First-principles data

Q: What does GGA-PBEsol give for NiCuAl [No. 107] (-1% biaxial strain in the (100) plane) (remark: doubtful)?
A: The perpendicular strain ε⊥ along the (100) normal is 2.180 %.

Task: estimate the GGA-PBE result for ordered Ba₀.₅Sr₀.₅HfO₃ [No. 25] (+3% biaxial strain in the (100) plane).
Answer: perpendicular strain ε⊥ along the (100) normal -1.420 %